Simulation summary

- amorphous-phase Ga<sub>2</sub>O<sub>3</sub>, O atom (bonded to 3 Ga at 1.85 to 1.93 Å), pristine structure from quench run 4: LAK on r²SCAN geometries (remark: such values missed their lab check; a learned potential made the glass) ¹⁷O quadrupole coupling constant (C_Q) 4.08 MHz
- amorphous-phase InGaZnO<sub>4</sub>, O atom (bonded to 3 In and 1 Zn; 2.42 Å from the defect) at an O vacancy (charge +2; the missing O was bonded to 2 In, 1 Ga and 1 Zn; nearest metals In at 2.3 Å, Zn at 2.4 Å, In at 2.5 Å, Ga at 2.8 Å and Zn at 3.3 Å): HSE06 on r²SCAN geometries (remark: such values missed their lab check; a learned potential made the glass) ¹⁷O quadrupole coupling constant (C_Q) 2.58 MHz
- amorphous indium gallium zinc oxide with an atomic ratio of In:Ga:Zn = 1:4:1, O atom (bonded to 2 In and 2 Ga; 2.46 Å from the defect) at an O vacancy holding two H (charge +2; as one H on metal and a hydroxyl; the missing O was bonded to 1 In and 2 Ga; nearest metals Ga at 1.6 Å, Ga at 2.0 Å, In at 2.6 Å, Ga at 3.2 Å and Ga at 3.3 Å): LAK on r²SCAN geometries (remark: such values missed their lab check; a learned potential made the glass; the sign means little, as η is near 1) ¹⁷O quadrupole coupling constant (C_Q) 1.44 MHz
- amorphous indium gallium zinc oxide with an atomic ratio of In:Ga:Zn = 2:1:2, O atom (bonded to 1 In, 1 Ga and 2 Zn; 3.11 Å from the defect) at an O vacancy holding one H (charge -1; as H on metal; the missing O was bonded to 2 In and 2 Zn; nearest metals Zn at 2.0 Å, In at 2.1 Å, In at 2.3 Å, Zn at 2.4 Å and Ga at 2.7 Å): r²SCAN (remark: such values missed their lab check; a learned potential made the glass; it may ionize in a larger cell; metals trap two of the electrons, and in HSE06 such forms are almost never as stable as charge +1) ¹⁷O quadrupole coupling constant (C_Q) 1.92 MHz, EFG tensor asymmetry 0.39
- amorphous indium gallium zinc oxide with an atomic ratio of In:Ga:Zn = 4:2:3, O atom (bonded to 4 In; 3.67 Å from the defect) at an O vacancy (charge 0; the missing O was bonded to 2 In and 2 Zn; nearest metals In at 2.1 Å, Zn at 2.1 Å, Zn at 2.6 Å, In at 3.2 Å and In at 3.5 Å): LAK on r²SCAN geometries (remark: such values missed their lab check; a learned potential made the glass; it may ionize in a larger cell; includes a lasting rearrangement of the glass) ¹⁷O quadrupole coupling constant (C_Q) 3.13 MHz
- amorphous In-Zn oxide (In:Zn = 1:3), O atom (bonded to 1 In and 3 Zn; 3.58 Å from the defect) at interstitial H (charge +1; as a hydroxyl; nearest metals Zn at 2.5 Å, Zn at 2.5 Å, Zn at 2.6 Å, Zn at 2.6 Å and Zn at 2.6 Å): LAK on r²SCAN geometries (remark: such values missed their lab check; a learned potential made the glass; includes a lasting rearrangement of the glass) ¹⁷O quadrupole coupling constant (C_Q) 2.42 MHz
- a-InGaO (In:Ga = 2:1), O atom (bonded to 4 In at 2.17 to 2.22 Å), pristine structure from quench run 2: HSE06 on r²SCAN geometries (remark: such values missed their lab check; a learned potential made the glass) ¹⁷O quadrupole coupling constant (C_Q) 2.20 MHz
- a-InZnO (In:Zn = 2:1), O atom (bonded to 3 In and 1 Zn; 3.58 Å from the defect) at an O vacancy holding one H (charge +1; as H on metal; the missing O was bonded to 3 In; nearest metals In at 1.8 Å, In at 2.1 Å, In at 3.5 Å, In at 3.6 Å and In at 3.6 Å): LAK on r²SCAN geometries (remark: such values missed their lab check; a learned potential made the glass; includes a lasting rearrangement of the glass) ¹⁷O quadrupole coupling constant (C_Q) 4.52 MHz